First-principles data

Hg<sub>4</sub>SSe<sub>2</sub>Te (Pmm2) by r²SCAN+rVV10 (remark: doubtful: it includes the strain energy of another functional's geometry) → formation energy from the elements -0.19 eV/atom
Ge<sub>2</sub>MoSi<sub>2</sub>Ta (C2/m) by optB88-vdW → formation energy from the elements -0.08 eV/atom
TiV2Ru (F-43m) by HSE06 hybrid DFT (remark: doubtful: it includes the strain energy of another functional's geometry) → formation energy from the elements -0.34 eV/atom
AgHfInPd (F-43m) by r²SCAN+rVV10 → formation energy from the elements -0.43 eV/atom
ordered In<sub>0.5</sub>Al<sub>0.5</sub>Cl<sub>3</sub> (C2) by SCAN (remark: doubtful: it includes the strain energy of another functional's geometry) → formation energy from the elements -1.57 eV/atom
CsKLi<sub>4</sub>Rb<sub>2</sub>Te<sub>4</sub> (I4mm) by MACE-MPA-0 (machine-learned potential) → formation energy from the elements -1.08 eV/atom
BiCInOY<sub>6</sub> (F-43m) by MACE-MPA-0 (machine-learned potential) → formation energy from the elements -1.07 eV/atom
CdNScY<sub>2</sub> (P4/mmm) by r2SCAN meta-GGA → formation energy from the elements -1.04 eV/atom
Ag<sub>2</sub>GeHgTe<sub>4</sub> (I-42m) by HSE06 hybrid DFT → formation energy from the elements -0.19 eV/atom
Sn2TiSe4Te2 (C2/m) by r²SCAN+D3(BJ) → formation energy from the elements -0.57 eV/atom
KRhTe<sub>2</sub> (R-3m) by LAK → formation energy from the elements -0.72 eV/atom
CdHg<sub>4</sub>S<sub>8</sub>Zn<sub>3</sub> (P3m1) by r2SCAN meta-GGA → formation energy from the elements -0.55 eV/atom
CaPt<sub>2</sub>ScTi (I-4m2) by HSE06 hybrid DFT → formation energy from the elements -0.96 eV/atom
tetragonal KN<sub>3</sub> by RPA@r²SCAN (remark: doubtful: it includes the strain energy of another functional's geometry) → formation energy from the elements -0.03 eV/atom [observed: formation enthalpy -1.4 kJ/mol (298 K)]
TiClBr3 (Cc) by DFT (PBEsol) (remark: doubtful: it includes the strain energy of another functional's geometry) → formation energy from the elements -1.47 eV/atom
I<sub>3</sub>K<sub>2</sub>Rb (P-3m1) by r2SCAN meta-GGA → formation energy from the elements -1.83 eV/atom
CsLi<sub>2</sub>RbTe<sub>2</sub> (P4mm) by DFT-LDA → formation energy from the elements -1.12 eV/atom
AuClI<sub>2</sub>Na<sub>4</sub> (P2/m) by MACE-MPA-0+D3(BJ) (machine-learned potential) → formation energy from the elements -1.26 eV/atom
AgAlGa<sub>2</sub>La (I-4m2) by DFT (PBEsol) → formation energy from the elements -0.55 eV/atom
Ba3Sr2SnS6 (C2) by DFT (PBEsol) → formation energy from the elements -1.87 eV/atom
AlBGa<sub>3</sub>N<sub>5</sub> (R3m) by DFT (PBEsol) → formation energy from the elements -0.68 eV/atom
La<sub>3</sub>S<sub>3</sub>Se<sub>2</sub>TeTl<sub>3</sub> (Cm) by rev-vdW-DF2 → formation energy from the elements -1.50 eV/atom
AgF<sub>6</sub>KPt (P312) by DFT (PBEsol) → formation energy from the elements -1.68 eV/atom
Cs<sub>3</sub>NaS (Pm-3m) by DFT (PBEsol) → formation energy from the elements -0.56 eV/atom
PbSeTeZn (R3m) by BEEF-vdW → formation energy from the elements -0.43 eV/atom
O<sub>3</sub>ScY (R3c) by LAK → formation energy from the elements -3.89 eV/atom
As<sub>2</sub>GeMg (Pna2<sub>1</sub>) by r2SCAN meta-GGA → formation energy from the elements -0.36 eV/atom
NaLi5Br2I4 (Cmmm) by r2SCAN meta-GGA → formation energy from the elements -1.60 eV/atom
Au2In2PbSb (R3m) by HSE06 hybrid DFT → formation energy from the elements -0.12 eV/atom
AgH<sub>6</sub>RhTl<sub>2</sub> (P-3m1) by LAK → formation energy from the elements -0.01 eV/atom
TlLiMg3O4 (Cm) by MACE-MPA-0 (machine-learned potential) → formation energy from the elements -2.19 eV/atom
SSb<sub>4</sub>Se<sub>4</sub>Te (P2/m) by DFT-LDA → formation energy from the elements -0.22 eV/atom